Computed values

| compound | system | theory | remark | most stable charge state for E$_F$ at the valence band maximum of monoclinic HfO$_2$ [e] | thermodynamically stable charge q with E$_F$ at E$_C$ of monoclinic HfO$_2$ [e] |
|---|---|---|---|---|---|
| O vacancy adjacent to 2 Y atoms substituted for 2 Hf atoms near the monoclinic HfO$_2$(001)–amorphous SiO$_2$ interface | z = 0.7 Å into m-HfO$_2$, with z = 0 at interface 1 | TASK | one site in one model; shallow levels aren't counted | 0.00 | -2 |